Simulation summary

Crystal  Theory  Spacing [Å]
Ni (001)/polar orthorhombic hafnia-type ZrO₂ (210) interface  r²SCAN+rVV10  1.48
Tl (0001)/quartz-type SiO₂ (0001) interface  r²SCAN+rVV10  3.36
Cr (110)/Sr₂TiO₄ (001) interface  r²SCAN+rVV10  2.35
Cu (111)/LaAlO₃ (11−20) interface  r²SCAN+rVV10  2.00
In(101) on Ga2O3(010) (β-gallia structure)  r²SCAN+rVV10  2.13
Mo (110)/CaO (110) interface  r²SCAN+rVV10  2.27
Pb(111) on TiO2-ended SrTiO3(001) (cubic perovskite structure)  r²SCAN+rVV10  2.76